Calculated properties

At the rev-vdW-DF2 level, a single Ga adatom on bare TiN(111), ending in Ti (remark: the program warned about an electronic state) shows a minimum adatom–Ti distance in the ground-state adsorption geometry of 2.62 angstrom, a perpendicular height over the clean surface's highest atom, in the most favorable site of 1.97 angstrom, a Bader charge at the most stable site of -0.65 e and an unsigned Hirshfeld spin moment of the adatom in its ground-state adsorption site of 0.00 Bohr magnetons.
At the PBEsol level, a single Mo adatom on two layers of pseudomorphic Ti on Ta(110) (remark: the added element's arrangement is assumed) shows a minimum adatom–Ti distance in the ground-state adsorption geometry of 2.33 angstrom, a perpendicular height over the clean surface's highest atom, in the most favorable site of 1.25 angstrom and an unsigned Hirshfeld spin moment of the adatom in its ground-state adsorption site of 0.00 Bohr magnetons.